1. ordered Ga0.8Al0.2As0.6Sb0.4 (space group R3m, rhombohedral), +2.4% biaxial strain in the (10-10) plane: PET-OMAD-S+D3(BJ) (machine-learned potential) cell volume per atom 25 Å³/atom